Computed values

Calculations on the (100) surface of LaRhSn3 (space group I4mm) (thickness t = 4.7 Å) with HISS+SOC (remark: doubtful) yield an electronic density of states near the Fermi level (within about 0.2 eV) of 0.643 states/eV per atom.
With r²SCAN, we obtain for the (11-20) surface of ZrNb3CN3 (space group P3m1) (thickness t = 4.6 Å) an electronic density of states near the Fermi level (within about 0.2 eV) of 0.579 states/eV per atom.
With r²SCAN, we obtain for the (100) surface of CaNiO3 (space group I4/mcm) (thickness t = 5.0 Å) an electronic density of states near the Fermi level (within about 0.2 eV) of 0.464 states/eV per atom, a near-E_F spin polarization of 49.09 % and a highest spin magnetic moment among all atomic sites of 0.378 μ_B.
With PBEsol, we obtain for Y2PtGa2 (space group C2/m) an electronic density of states near the Fermi level (within about 0.2 eV) of 0.645 states/eV per atom, an arithmetic mean of the Voigt and Reuss shear moduli of 42.66 GPa, an aggregate Young's modulus Y (VRH) of 111.4 GPa, a ν (Hill average) of 0.305, a longitudinal sound speed in the polycrystalline material of 4.312 km s⁻¹ and a transverse sound velocity v_t of the polycrystalline aggregate of 2.282 km s⁻¹.
Calculations on a slab model of the (100) surface of LaNiCuSi2 (film thickness ~8 Å, plane indexed on the ordered lattice, Zn replacing the outermost Cu atoms) with HSE06 yield an electronic density of states near the Fermi level (within about 0.2 eV) of 0.367 states/eV per atom.
Calculations on the (110) surface of PtAgCu2 (space group P4/mmm) (thickness t = 3.9 Å) with rev-vdW-DF2 (remark: doubtful) yield an electronic density of states near the Fermi level (within about 0.2 eV) of 0.453 states/eV per atom.
With r2SCAN+SOC, we obtain for the (11-20) surface of Sc2SbS (space group R3m) (thickness t = 9.3 Å) an electronic density of states near the Fermi level (within about 0.2 eV) of 0.327 states/eV per atom.
With r²SCAN, we obtain for Au4InSnSb2 (space group I4/mmm) (remark: doubtful) an electronic density of states near the Fermi level (within about 0.2 eV) of 0.476 states/eV per atom.
With PBEsol, we obtain for the (110) surface of MgYPdAg (space group F-43m) (thickness t = 7.2 Å) (remark: doubtful) an electronic density of states near the Fermi level (within about 0.2 eV) of 0.674 states/eV per atom.
Calculations on the (001) surface of BaPt4Si4 (space group I4/m) (thickness t = 4.6 Å) with HSE06 (remark: doubtful) yield an electronic density of states near the Fermi level (within about 0.2 eV) of 0.260 states/eV per atom.
Calculations on YMn2B2 (space group I4/mmm) with PBEsol+SOC yield an electronic density of states near the Fermi level (within about 0.2 eV) of 0.703 states/eV per atom, a highest spin magnetic moment among all atomic sites of 0.881 μ_B and a maximum on-site orbital magnetic moment (absolute value) of 0.006 μ_B.
Calculations on a slab model of the (10-11) surface of AgCu2Sn4 (ca. 7 Å thick, in the ordered crystal's own setting) with PBEsol yield an electronic density of states near the Fermi level (within about 0.2 eV) of 0.405 states/eV per atom.